Simulation summary

When a 2D sheet of ZrSSe [P3m1, trigonal] (5 monolayers) is calculated with HSE06@PBE (remark: doubtful: differences from other cells or methods may come from unequal k-meshes, smearings or other settings), the calculated bandgap is 1.22 eV. Experiment gives ZrSSe (P-3m1) a band gap of 1.46 eV (single crystal, n-type, approximate).

We ran vdW-DF-C09 on a (101̄0) surface slab of CdO (thickness ≈ 12 Å) and found that its ionization potential (IP) is 5.51 eV.

We ran DFT (PBE) on HfWN₂ [P6̄m2, hexagonal] and found that its formation energy is -0.78 eV/atom.

When MnFe₂ [P3̄m1, trigonal] is calculated with MEAM (force field) (remark: without LO-TO splitting), the highest optical phonon frequency at Γ is 265 cm⁻¹.